{"formula": "Y2Ni5P3", "sg": "Cmc2_1", "xc": "DFT (r2SCAN)", "resistivity times mean free path along worst axis [×10⁻¹⁶ Ω m²]": 79.1}
{"formula": "Sr3RhC4", "sg": "C2/m", "xc": "DFT (r2SCAN)", "resistivity times mean free path along worst axis [×10⁻¹⁶ Ω m²]": 47.4}
{"formula": "ZnIn12Bi3", "sg": "P4/mmm", "xc": "DFT (r2SCAN)", "resistivity times mean free path along worst axis [×10⁻¹⁶ Ω m²]": 14.7}
{"formula": "LuNiSi2", "sg": "Cmcm", "xc": "DFT (r2SCAN)", "resistivity times mean free path along worst axis [×10⁻¹⁶ Ω m²]": 20.5}